First-principles data

Calculations on the hydrogen-hydrogen pair (H_i–H_i) in m-hafnium(IV) oxide (most stable geometry for each charge state) with DD-r2SCAN (remark: not checked against measurements) yield a lowest eigenvalue of the elastic dipole tensor in charge state 0 (positive for lattice expansion) of 3.5 eV, a second-largest principal component of the elastic dipole tensor for charge state 0 (positive if the defect expands the lattice) of 4.7 eV and an elastic dipole tensor, max. principal value (q = 0, > 0 for expansion) of 7.3 eV.
With DFT-r2SCAN, we obtain for a vacancy of Si in 3C-SiC (F-43m) (in its lowest form at each charge) (remark: the spin is unsure; not checked against measurements) a lowest eigenvalue of the elastic dipole tensor in charge state 0 (positive for lattice expansion) of 3.1 eV, a second-largest principal component of the elastic dipole tensor for charge state 0 (positive if the defect expands the lattice) of 5.6 eV and an elastic dipole tensor, max. principal value (q = 0, > 0 for expansion) of 5.6 eV.